Computed values

Within DFT-HSE06, O vacancy close to the Si(001)/Si4O5N2 interface (0.3 Å into the amorphous Si4O5N2 from interface 1, total charge 0, reaction: Si-Si + H2O → Si-OH + H-Si) (remark: one path at one site in one model; an end point may not be fully relaxed; the path dips below its end; not checked against measurements) is found to have an energy of the final state relative to the neutral site alone and H2O in the gas of 0.90 eV.

regular Al–O bond near the interface between amorphous SiO2 and amorphous Al2O3 on top of it (0.6 Å into the amorphous Al2O3 from interface 1, total charge 0, reaction: Al-O + H2O → Al-OH + H-O) was studied in r2SCAN+rVV10 (remark: one path at one site in one model; the bonds that change differ from those named; an end point may not be fully relaxed; the path dips below its end; not checked against measurements), where its energy of the final state relative to the neutral site alone and H2O in the gas equals -0.41 eV.